Computed values

A Zn atom (bonded to 4 O at 1.89 to 2.22 Å) in amorphous InGaZnO4 (quenched sample no. 8, free of defects) was studied in r²SCAN (remark: such values missed their lab check; a learned potential made the glass), where its quadrupole coupling C_Q of ⁶⁷Zn equals 37.4 MHz and its field-gradient asymmetry η equals 0.50.